First-principles data

Ti diffusion along the Σ7 (21-30)[0001] symmetric tilt grain boundary in hcp Ru was studied in PBEsol (remark: the same calculation in r2SCAN missed its lab check), where its migration barrier of the pair of substitutional Ti and a vacancy on Ru sites (along [0001]) equals 1.95 eV and its migration barrier of the pair of substitutional Ti and a vacancy on Ru sites (along [4-510]) equals 2.64 eV.